crystal & space group & functional & result \\
\hline
TaCo3B2 & P6/mmm & DFT-r2SCAN & average Ta Bader charge 1.48 e; average Co Bader charge -0.23 e; average B Bader charge -0.39 e \\
LiInSiF$_6$ & P312, trigonal & DFT-r2SCAN & average Li Bader charge 0.92 e; average In Bader charge 0.99 e; average Si Bader charge 3.41 e; average F Bader charge -0.89 e \\
CuZn$_2$F$_8$ & P$\bar{1}$, triclinic & r2SCAN+rVV10 & average Cu Bader charge 1.80 e; average Zn Bader charge 1.54 e; average F Bader charge -0.61 e \\
Mg3Zr4 & P63/m & DFT-r2SCAN & average Mg Bader charge 1.14 e; average Zr Bader charge -0.85 e \\
C$_{18}$H$_{12}$Cl$_2$MnN$_6$ & P$\bar{1}$, triclinic & r2SCAN+rVV10 & average Mn Bader charge 1.43 e; average C Bader charge 0.37 e; average N Bader charge -1.31 e; average H Bader charge 0.10 e; average Cl Bader charge -0.75 e \\
ordered Mg$_{0.5}$Zn$_{0.5}$Te & Pna2$_1$, orthorhombic & r2SCAN+rVV10 & average Mg Bader charge 1.60 e; average Zn Bader charge 0.62 e; average Te Bader charge -1.11 e \\
Cr$_5$P$_3$ & I4/mcm, tetragonal & DFT-r2SCAN & average Cr Bader charge 0.76 e; average P Bader charge -1.27 e \\
Ti$_2$FeCoSb$_2$ & P$\bar{4}$m2, tetragonal & DFT-r2SCAN & average Ti Bader charge 1.32 e; average Fe Bader charge -0.63 e; average Co Bader charge -0.91 e; average Sb Bader charge -0.55 e \\
La$_2$Ru$_2$In & C2/c, monoclinic & DFT-r2SCAN & average La Bader charge 1.20 e; average Ru Bader charge -1.12 e; average In Bader charge -0.16 e \\
Mg2Ir3PdSi4 & P-4m2 & DFT-r2SCAN & average Mg Bader charge 1.65 e; average Ir Bader charge -2.43 e; average Pd Bader charge -0.76 e; average Si Bader charge 1.19 e \\
ordered Na$_{0.5}$Li$_{0.5}$F & R$\bar{3}$m, rhombohedral & DFT-r2SCAN & average Na Bader charge 0.88 e; average Li Bader charge 0.92 e; average F Bader charge -0.90 e \\
Mn4Pd5Ag & Pmmm & DFT-r2SCAN & average Mn Bader charge 0.81 e; average Pd Bader charge -0.65 e; average Ag Bader charge 0.01 e \\